DFT (r2SCAN) run on antipolar orthorhombic (Pbca) ZrO2 with Bi on 12.5% of the cation sites and compensating vacancies on 3.12% of the O sites, stress-free, one quasi-random Zr28Bi4O62 cell (remark: not checked against measurements) finished: energy relative to the polar Pca21 phase = 7.2 meV per formula unit
DFT-PBEsol run on Ce-doped orthorhombic Pbcn Hf0.5Zr0.5O2 with 6.25% of cation sites doped, relaxed lattice parameters and positions (zero stress), one Hf15Zr15Ce2O64 SQS, no configurational averaging (remark: not checked against measurements) finished: energy relative to the polar Pca21 phase = 84.4 meV per formula unit
DFT (LDA) run on t-phase ZrO2 (space group P42/nmc) with 6.25 cation% Sc and 6.25 cation% Nb, relaxed lattice parameters and positions (zero stress), one Zr28Sc2Nb2O64 SQS, no configurational averaging (remark: the same calculation in r2SCAN+rVV10 missed its lab check) finished: energy relative to the polar Pca21 phase = 16.3 meV per formula unit
HSE06 on r2SCAN+rVV10 geometries run on t-phase Hf0.5Zr0.5O2 (space group P42/nmc) with 12.5 cation% Lu and 12.5 cation% Ta, relaxed lattice parameters and positions (zero stress), one Hf12Zr12Lu4Ta4O64 SQS, no configurational averaging (remark: the same calculation in r2SCAN+rVV10 missed its lab check) finished: energy relative to the polar Pca21 phase = 17.1 meV per formula unit
DFT-PBEsol run on HfO2:Y,F (Pbcn, Y cation fraction 6.25%, F anion fraction 3.12%), relaxed lattice parameters and positions (zero stress), one Hf30Y2O62F2 SQS, no configurational averaging (remark: not checked against measurements) finished: energy relative to the polar Pca21 phase = 73.4 meV per formula unit
DFT (r2SCAN) run on tetragonal (P42/nmc) HfO2 doped with 9.38 at.% Ti (cation basis), relaxed lattice parameters and positions (zero stress), one Hf29Ti3O64 SQS, no configurational averaging (remark: the same calculation in r2SCAN+rVV10 missed its lab check; the tetragonal cell is distorted, and is tetragonal only on average) finished: energy relative to the polar Pca21 phase = 41.6 meV per formula unit
DFT (r2SCAN) run on HfO2 in the antipolar Pbca structure, dual-substituted on the cation sublattice with 3.12% Lu and 3.12% Nb, relaxed lattice parameters and positions (zero stress), one Hf30LuNbO64 SQS, no configurational averaging (remark: not checked against measurements) finished: energy relative to the polar Pca21 phase = -15.7 meV per formula unit
DFT (r2SCAN) run on In-doped, O-deficient tetragonal HfO2 (P42/nmc) with In on 18.8% of cation sites and compensating vacancies on 4.69% of O sites, relaxed lattice parameters and positions (zero stress), one Hf26In6O61 SQS, no configurational averaging (remark: the same calculation in r2SCAN+rVV10 missed its lab check; the tetragonal cell is distorted, and is tetragonal only on average) finished: energy relative to the polar Pca21 phase = -18.9 meV per formula unit